Calculated properties

Formula, Space group, Method, Volume [Å³/atom]
ScZrO, P4/nmm, HSE06, 15